First-principles data

| formula | theory | minimum interfacial distance [Å] | interface dipole (ID) [eV] |
|---|---|---|---|
| tetragonal Zr$_{2}$Ni (110)/orthorhombic RuP$_{2}$ (010) | r2SCAN+rVV10 | 2.55 | -1.71 |
| cubic YH$_{2}$ (110)/tetragonal HfSiO$_{4}$ (101) | r2SCAN+rVV10 | 1.94 | -0.55 |
| P63/mmc Zn(0001) on P43212 ZnP2(001) | r2SCAN+rVV10 | 2.37 | 0.05 |
| I4/m Zr5Te4(110) on Fm-3m KH(100) | r2SCAN+rVV10 | 2.05 | 2.39 |
| cubic YPd$_{3}$ (100)/monoclinic Al$_{2}$O$_{3}$ (100) | r2SCAN+rVV10 | 2.41 | 1.05 |
| I4/mcm Mo2B(001) on F-43m GaP(100) | r2SCAN+rVV10 | 2.42 | -1.04 |
| tetragonal Zr$_{3}$Te (110)/cubic SrF$_{2}$ (110) | r2SCAN+rVV10 | 2.11 | 2.06 |
| hexagonal Tb (0001)/orthorhombic Sr$_{2}$PdO$_{3}$ (001) | r2SCAN+rVV10 | 2.13 | 0.66 |
| Fm-3m VH2(111) on Cmce Bi2TeO6(111) | r2SCAN+rVV10 | 1.64 | 0.62 |
| cubic DyH$_{2}$ (111)/trigonal SrZn$_{2}$P$_{2}$ (0001) | r2SCAN+rVV10 | 1.85 | -0.67 |
| cubic CuAu$_{3}$ (110)/cubic YNiBi (110) | r2SCAN+rVV10 | 2.50 | 1.46 |
| cubic RuAl (100)/cubic SiC$_{2}$N$_{4}$ (100) | r2SCAN+rVV10 | 1.92 | -1.89 |